Crystal & System & Method & Remark & Result \\
\hline
amorphous HfO2 with 6.7 OH/nm² & reaction O-H* + HfCp(NMe2)3 → O-Hf(C5H5)(NMe2)2* + HNMe2 (HfCp(NMe2)3 = (cyclopentadienyl)tris(dimethylamido)hafnium) at a full inhibitor layer of 3-hexyne (bound by hexyne + H* → C6H11*; 2.5 per nm²), 1.19 nm² cell & r2SCAN+rVV10 & a surface atom is drawn up, over an unknown barrier; an unconfirmed saddle; one patch of a glass that a learned potential made & reacting H-N distance at the transition state 1.40 Å; reacting Hf-O distance at the transition state 2.54 Å; reacting O-H distance at the transition state 1.12 Å; reacting Hf-N distance at the transition state 2.14 Å \\
non-crystalline Si3N4 with 4.3 surface NH2 and 4.3 surface NH per square nanometer & reaction N-H* + Hf(NEtMe)4 → N-Hf(NEtMe)3* + HNEtMe (Hf(NEtMe)4 = tetrakis(ethylmethylamido)hafnium) at a full inhibitor layer of acetic acid (bound by AcOH + NH2* → C2H3O2* + NH3; 4.3 per nm²), less one molecule per cell,, 1.16 nm² cell & r2SCAN+rVV10 & one patch of a glass that a learned potential made; the slab has a lower form & reacting H-N distance at the transition state (shorter of two) 1.23 Å; reacting H-N distance at the transition state (longer of two) 1.43 Å; reacting Hf-N distance at the transition state (shorter of two) 2.23 Å; reacting Hf-N distance at the transition state (longer of two) 3.86 Å \\
amorphous InGaZnO4 with 6.9 OH/nm² & reaction O-H* + Hf(NMe2)4 → O-Hf(NMe2)3* + HNMe2 (Hf(NMe2)4 = tetrakis(dimethylamido)hafnium) at a full inhibitor layer of aniline (bound by aniline + OH* → C6H6N* + H2O; 4.3 per nm²), 1.16 nm² cell & r2SCAN+rVV10 & may be too low, as electrons probably enter the slab's coarsely sampled conduction band; one patch of a glass that a learned potential made; the slab has a lower form & reacting H-N distance at the transition state 1.33 Å; reacting Hf-O distance at the transition state 2.14 Å; reacting O-H distance at the transition state 1.18 Å; reacting Hf-N distance at the transition state 2.39 Å \\
amorphous Al2O3 with 7.2 OH per nm² & reaction [C4H9O3P]H* + Mo(NtBu)2(NMe2)2 → [C4H9O3P]Mo(NtBu)2(NMe2)* + HNMe2 (Mo(NtBu)2(NMe2)2 = bis(tert-butylimido)bis(dimethylamido)molybdenum) at a full inhibitor layer of butylphosphonic acid (bound by BuPO3H2 + OH* → PC4H10O3* + H2O; 5.4 per nm²), 1.11 nm² cell & r2SCAN+rVV10 & one patch of a glass that a learned potential made; the reference layer relaxed to a lower form; the slab has a lower form & reacting H-N distance at the transition state 1.32 Å; reacting Mo-O distance at the transition state 3.92 Å; reacting O-H distance at the transition state 1.19 Å; reacting Mo-N distance at the transition state 2.09 Å \\
amorphous TiO2 with 4.1 OH per nm² & reaction O-H* + Ti(NMe2)4 → O-Ti(NMe2)3* + HNMe2 (Ti(NMe2)4 = tetrakis(dimethylamido)titanium) at a full inhibitor layer of (dimethylamino)trimethylsilane (bound by SiMe3(NMe2) + H* → SiC3H9* + C2H7N; 3.4 per nm²), less one molecule per cell,, 1.46 nm² cell & r2SCAN+rVV10 & one patch of a glass that a learned potential made & reacting H-N distance at the transition state 1.42 Å; reacting Ti-O distance at the transition state 3.85 Å; reacting O-H distance at the transition state 1.12 Å; reacting Ti-N distance at the transition state 2.04 Å \\
amorphous SiO2 with 4.1 OH/nm² & reaction O-H* + Hf(NMe2)4 → O-Hf(NMe2)3* + HNMe2 (Hf(NMe2)4 = tetrakis(dimethylamido)hafnium) at a full inhibitor layer of trimethoxy(phenyl)silane (bound by SiPh(OMe)3 + H* → SiC8H11O2* + CH4O; 2.1 per nm²), 1.45 nm² cell & r2SCAN+rVV10 & one patch of a glass that a learned potential made; the slab has a lower form & reacting H-N distance at the transition state 1.45 Å; reacting Hf-O distance at the transition state 3.29 Å; reacting O-H distance at the transition state 1.10 Å; reacting Hf-N distance at the transition state 2.17 Å \\
Ru(0001) (clean surface) & reaction [C6H17NSi2]H* + Hf(NMe2)4 → [C6H17NSi2]Hf(NMe2)3* + HNMe2 (Hf(NMe2)4 = tetrakis(dimethylamido)hafnium) at a full inhibitor layer of hexamethyldisilazane (bound by SiMe3(NHSiMe3) → Si2C6H18N* + ½ H2; 1.9 per nm²), 1.57 nm² cell & r2SCAN+rVV10 & other bonds change too & reacting H-N distance at the transition state (shorter of two) 1.26 Å; reacting H-N distance at the transition state (longer of two) 1.40 Å; reacting Hf-N distance at the transition state (shorter of two) 2.28 Å; reacting Hf-N distance at the transition state (longer of two) 2.42 Å \\
bare TiN(100) & reaction [C4H9O3P]H* + Hf(NMe2)4 → [C4H9O3P]Hf(NMe2)3* + HNMe2 (Hf(NMe2)4 = tetrakis(dimethylamido)hafnium) at a full inhibitor layer of butylphosphonic acid (bound by BuPO3H2 → PC4H10O3* + ½ H2; 5.6 per nm²), less one molecule per cell,, 1.78 nm² cell & r2SCAN+rVV10 & an unconfirmed saddle & reacting H-N distance at the transition state 1.02 Å; reacting Hf-O distance at the transition state 2.84 Å; reacting O-H distance at the transition state 2.08 Å; reacting Hf-N distance at the transition state 2.36 Å \\
Cu2O(100) with 5.6 bridging OH per 100 Å² (model for the native oxide on copper) & reaction O-H* + Hf(NMe2)4 → O-Hf(NMe2)3* + HNMe2 (Hf(NMe2)4 = tetrakis(dimethylamido)hafnium) at a full inhibitor layer of aniline (bound by aniline + OH* → C6H6N* + H2O; 4.2 per nm²), less one molecule per cell,, 1.43 nm² cell & r2SCAN+rVV10 & - & reacting H-N distance at the transition state 1.07 Å; reacting Hf-O distance at the transition state 3.05 Å; reacting O-H distance at the transition state 1.58 Å; reacting Hf-N distance at the transition state 2.24 Å \\
hydroxylated (-111) surface of monoclinic ZrO2, with 4.5 bridging OH groups per nm² & reaction [C6H5N]H* + Hf(NMe2)4 → [C6H5N]Hf(NMe2)3* + HNMe2 (Hf(NMe2)4 = tetrakis(dimethylamido)hafnium) at a full inhibitor layer of aniline (bound by aniline + OH* → C6H6N* + H2O; 2.3 per nm²), less one molecule per cell,, 1.33 nm² cell & r2SCAN+rVV10 & - & reacting H-N distance at the transition state (shorter of two) 1.22 Å; reacting H-N distance at the transition state (longer of two) 1.44 Å; reacting Hf-N distance at the transition state (shorter of two) 2.26 Å; reacting Hf-N distance at the transition state (longer of two) 2.27 Å \\
Cu(111) (clean surface) & reaction [C6H5N]H* + SiH3(NiPr2) → [C6H5N]SiH3* + HNiPr2 (SiH3(NiPr2) = (diisopropylamino)silane) at a full inhibitor layer of aniline (bound by aniline → C6H6N* + ½ H2; 5.4 per nm²), less one molecule per cell,, 1.48 nm² cell & r2SCAN+rVV10 & an unconfirmed saddle; other bonds change too & reacting H-N distance at the transition state (shorter of two) 1.34 Å; reacting H-N distance at the transition state (longer of two) 1.36 Å; reacting Si-N distance at the transition state (shorter of two) 1.74 Å; reacting Si-N distance at the transition state (longer of two) 1.82 Å \\